compound & space group & system & functional & result & measured \\
\hline
TiNbAu & P4/nmm & uniaxial strain ε = +2.4% along [100] & optB86b-vdW & theoretical VBM–CBM gap 0.0 eV & - \\
RaAuTeF & P4/nmm & - & LDA & average volume per atom 24 Å3/atom & - \\
V$_2$SiMoC$_4$ & P3m1 & ε$_{biax}$ = -0.5% in the (0001) plane & PET-MAD-S 1.6 (machine-learned potential) & lowest zone-center optical phonon frequency (negative if imaginary) 83.75 cm^-1 & - \\
cubic diamond (C) & - & +2.4% strain along [111], no Poisson relaxation & HSE12s & theoretical VBM–CBM gap 5.3 eV & C (diamond, Fd-3m): band gap 5.45 eV (undoped) \\
RhPtAl$_2$ & Pmmm & - & HSE06 & electronic density of states near the Fermi level (within about 0.2 eV) 0.219 states/eV per atom; average Fermi velocity 9.401 10⁵ m/s & - \\
HfPt$_2$SSe$_5$ & P3m1 & using the TiPt$_2$SSe$_5$ cell parameters & r²SCAN+D3(BJ) & lowest zone-center optical phonon frequency (negative if imaginary) 25.04 cm^-1 & - \\
YRuRh$_2$C & P4/mmm & - & WC & electronic density of states near the Fermi level (within about 0.2 eV) 0.646 states/eV per atom & - \\
CrTiSi2C4 & P3m1 & - & r2SCAN & lowest zone-center optical phonon frequency (negative if imaginary) 87.37 cm^-1 & - \\
C54 TiGe$_2$ & Fddd & - & PBEsol & EPC constant λ 0.266; electronic MFP λ$_e$ (T = 300 K) 11.73 nm & - \\
Ge$_2$SSe$_2$Te & P3m1 & - & r²SCAN+rVV10 & calculated density 5.506 g cm⁻³; nearest-neighbor distance averaged over all atoms 2.567 Å; cell length a 3.576 Å; c lattice constant 12.60 Å; average of the 6 shortest interatomic distances from the Ge site 2.600 Å & - \\
ScAu5Si & P4/mmm & - & MACE-MPA-0 (machine-learned potential) & C44 19.52 GPa; Voigt-Reuss-Hill Poisson ratio ν$_{VRH}$ 0.404; longitudinal wave velocity of the polycrystalline aggregate 3.200 km s⁻¹; v$_t$ (polycrystal) 1.286 km s⁻¹; θ$_D$ from elastic constants 164.5 K & - \\
InAl5As4Bi2 & P3m1 & - & PBEsol & electronic density of states near the Fermi level (within about 0.4 eV) 0.178 states/eV per atom; G$_{Hill}$ 19.42 GPa; aggregate Young's modulus Y (VRH) 52.23 GPa; C11 84.82 GPa; C12 41.14 GPa; C13 37.67 GPa & - \\